First-principles data

According to LDA, In2GaN3 in P-3m1 (+1.5% biaxial strain in the (10-10) plane) has an energy relative to the unstrained cell of 5.202 meV/atom and a mean in-plane stress, positive in tension of 5.043 GPa.
According to PBE, HfGeSiN4 in Cm, no. 8 (+2.4% biaxial strain in the (001) plane) has an energy relative to the unstrained cell of 14.14 meV/atom and a mean in-plane stress, positive in tension of 7.980 GPa.